Calculations on one Kr atom in amorphous Zr2Al2O7 with r²SCAN on r²SCAN+rVV10 geometries (remark: not checked against measurements; a learned potential made the glass) yield a ΔE_sol (free gas → lowest-energy site, negative if exothermic, median over 5 cells) of 2.34 eV.
With r²SCAN+rVV10, we obtain for one He atom in non-crystalline LaAlO3 (remark: not checked against measurements; a learned potential made the glass; in some cells a lower site may be missing) a ΔE_sol (free gas → lowest-energy site, negative if exothermic, median over 5 cells) of 0.17 eV and a ZPE-corrected solution energy at the most stable site (relative to the free gas, negative if bound, median of 5 cells) of 0.22 eV.
Calculations on one Ne atom in amorphous Al2SiO5 with r²SCAN on r²SCAN+rVV10 geometries (remark: not checked against measurements; a learned potential made the glass; in some cells counted from a lower form of the glass) yield a ΔE_sol (free gas → lowest-energy site, negative if exothermic, median over 5 cells) of 0.06 eV.
Calculations on one H2 molecule in non-crystalline GeSe2 with r²SCAN+rVV10 (remark: not checked against measurements; a learned potential made the glass) yield a ΔE_sol (free gas → lowest-energy site, negative if exothermic, median over 5 cells) of -0.11 eV and a ZPE-corrected solution energy at the most stable site (relative to the free gas, negative if bound, median of 5 cells) of -0.06 eV.